Calculated properties

Formula & Symmetry & Case & Method & Result \\
\hline
Rb2SnF6 & P-3 & neutral Rb vacancy, 27-atom cell, from the pure elements & DFT (PBE) & defect formation enthalpy ΔH$_f$ 6.91 eV \\
V2AlC MAX phase & P63/mmc & (10-10) surface, 5.0 Å film & DFT (PBEsol) & WF 4.33 eV \\
Ta$_3$Al$_3$N$_8$ & #6 & neutral Al vacancy (site 3 of 3), 42-atom host supercell & DFT (PBEsol) & net μ$_{spin}$ per cell 3 Bohr magnetons; maximum site-projected spin moment 0.489 Bohr magnetons \\
NbVO$_4$ & #119 & (100) slab, 3.9 Å thick film & DFT (PBE) & E$_{surf}$ 0.50 J/m2 \\